First-principles data

According to PBEsol, an Y(Ba) center in hexagonal BaPdTe (space group P6₃/mmc, #194) (1 of 8 replaced) has a substitution energy of 1.27 eV.